- Zr₅CAs₃ in No. 193: r2SCAN meta-GGA unscreened intraband plasma energy 2.51 eV, lowest of the three principal unscreened plasma energies 2.01 eV, lowest plasmon frequency 19.20 eV, αs (opaque sample) 44 %, visible light transmittance of a 10 nm film 24 %, width of the hyperbolic frequency range 0.00 eV
- Mg-Ni-Sn compound Mg₂Ni₃Sn in No. 194: r2SCAN meta-GGA ε″ (interband, 3 eV) 12, ε″ (interband, 5 eV) 6.3
- Fe₂Se₃S in No. 6: r2SCAN meta-GGA Vzz at the S nucleus 12.9 ×10²¹ V/m², S-site field-gradient asymmetry parameter 0.27, S quadrupolar coupling constant CQ (absolute value) 21.6 MHz, position of the highest-frequency peak in the sulfur NQR spectrum 10.9 MHz
- Sr-Pd-Au compound Sr₂PdAu in No. 11: r2SCAN meta-GGA stiffness coefficient c46 -0.1 GPa